First-principles data

Crystal, Space group, Case, Method, Remark, Isotropic hyperfine coupling A_iso of the ⁷³Ge nucleus [MHz], Anisotropic ⁷³Ge hyperfine coupling constant b (A∥ = a + 2b) [MHz]
diamond-cubic germanium, -, "(C_Ge + v_Ge) complex, at the measured lattice, charge -3, spin 1/2, about Cs symmetry, nucleus: Ge with 4 Ge at 2.45 to 2.49 Å, 3.54 Å from the atom with the most spin, mean of 2 alike", r2SCAN on HSE06 geometries, the isotropic part lacks core polarization, -15.4, -2.75
rutile germanium oxide, P4₂/mnm, "Rh_Ge defect, charge +1, spin 1, about D2h symmetry, nucleus: Ge with 6 O at 1.85 to 1.90 Å, 3.47 Å from the atom with the most spin, mean of 4 alike", PBEsol on HSE06 geometries, the isotropic part lacks core polarization, 0.62, -0.08